Computed values

DFT-r2SCAN predicts that YSc4CO4 (310) (I4/m) has a vacuum work function of 2.25 eV.

DFT-PBE predicts that YMgIn (P-62m) has an enthalpy of formation of -0.43 eV/atom.